{"compound": "quartz-type BPO4", "space_group": "P3121", "method": "HSE06", "calculated energy gap [eV]": 9.35}
{"compound": "AgAlTeS", "space_group": "Cc", "method": "r2SCANh", "calculated energy gap [eV]": 2.54}
{"compound": "NaY2RuO6", "space_group": "P21/c", "method": "HSE06", "calculated energy gap [eV]": 2.81}
{"compound": "K2SiN2", "space_group": "Ibam", "method": "HSE06", "calculated energy gap [eV]": 3.22}
{"compound": "LiBeP", "space_group": "P4/nmm", "method": "DD-r2SCANH", "calculated energy gap [eV]": 2.10}
{"compound": "ordered Ba0.2Sr0.8O", "space_group": "C2/m", "method": "PBE0", "calculated energy gap [eV]": 5.14}
{"compound": "Ga4GeSb2Te", "space_group": "I-42m", "method": "G0W0 with spin-orbit coupling", "calculated energy gap [eV]": 0.62}
{"compound": "V3MoO6", "space_group": "R3", "method": "HSE06", "calculated energy gap [eV]": 1.54}